c-silicon, pair made of B on a lattice site and Au on a lattice site, charge +1, spin 1/2, about C3v symmetry, nucleus: Au with 1 B at 2.23 Å and 3 Si at 2.51 Å, part of the defect, 2.23 Å from the atom with the most spin / HSE (remark: transition-metal guests' couplings missed their lab check; sensitive to the k-mesh) / isotropic ¹⁹⁷Au hyperfine coupling a 93.2 MHz / axial ¹⁹⁷Au hyperfine coupling b (A∥ = a + 2b) 17.1 MHz